{"compound": "a-GaZnO (Ga:Zn = 5:1)", "system": "Ga atom (bonded to 4 O; 3.55 Å from the defect) at an O vacancy (charge +2; the missing O was bonded to 3 Ga; nearest metals Ga at 2.0 Å, Ga at 2.2 Å, Ga at 2.2 Å, Ga at 3.1 Å and Ga at 3.6 Å)", "method": "LAK on r2SCAN geometries", "remark": "such values missed their lab check; a learned potential made the glass", "NQCC C_Q for Ga-71 [MHz]": 21.4}
{"compound": "amorphous In-Ga-Zn-O (In:Ga:Zn = 1:4:1)", "system": "Ga atom (bonded to 4 O; 3.54 Å from the defect) at an O vacancy holding two H (charge 0; as two H on metals; the missing O was bonded to 2 Ga and 1 Zn; nearest metals Ga at 1.8 Å, Ga at 2.4 Å, Zn at 2.6 Å, Ga at 3.0 Å and Ga at 3.6 Å)", "method": "LAK on r2SCAN geometries", "remark": "such values missed their lab check; a learned potential made the glass; includes a lasting rearrangement of the glass", "NQCC C_Q for Ga-71 [MHz]": 20.3}
{"compound": "amorphous Ga-Zn oxide (Ga:Zn = 2:1)", "system": "Ga atom (bonded to 5 O at 1.91 to 1.97 Å), defect-free, quenched sample 5", "method": "r2SCAN with semicore states", "remark": "such values missed their lab check; a learned potential made the glass", "NQCC C_Q for Ga-71 [MHz]": 14.8}
{"compound": "amorphous In-Ga oxide (In:Ga = 1:5)", "system": "Ga atom (bonded to 4 O; 3.73 Å from the defect) at an O vacancy (charge +2; the missing O was bonded to 1 In and 2 Ga; nearest metals Ga at 2.1 Å, Ga at 2.4 Å, In at 2.5 Å, Ga at 3.6 Å and Ga at 3.6 Å)", "method": "r2SCAN", "remark": "such values missed their lab check; a learned potential made the glass; includes a lasting rearrangement of the glass", "NQCC C_Q for Ga-71 [MHz]": -10.5, "asymmetry η_Q of the quadrupole coupling tensor": 0.48}